First-principles data

a single W adatom on Al(111) with Mn in a quarter of its top layer by transition-state theory on PBEsol (remark: not checked against measurements; the adatom is metastable, as it's lower once it enters or rearranges the surface; the adatom is partly embedded, or the surface buckles under it; the added element's arrangement is assumed; the prefactor is assumed, and may be tenfold off) -> per-path rate constant for adatom exchange with a surface atom at 25 °C 1.9e+09 s⁻¹, per-path rate constant for adatom exchange with a surface atom at 100 °C 1.2e+10 s⁻¹, per-path rate constant for adatom exchange with a surface atom at 250 °C 1.1e+11 s⁻¹, per-path rate constant for adatom exchange with a surface atom at 400 °C 3.9e+11 s⁻¹
single Fe adatom on the Ir(100) surface by transition-state theory on PBEsol with r²SCAN+rVV10's prefactor (remark: the same calculation in r2SCAN+rVV10 missed its lab check on barriers; the prefactor is assumed, and may be tenfold off) -> per-path rate constant for adatom exchange with a surface atom at 25 °C 2e-13 s⁻¹, per-path rate constant for adatom exchange with a surface atom at 100 °C 2.4e-08 s⁻¹, per-path rate constant for adatom exchange with a surface atom at 250 °C 0.016 s⁻¹, per-path rate constant for adatom exchange with a surface atom at 400 °C 26 s⁻¹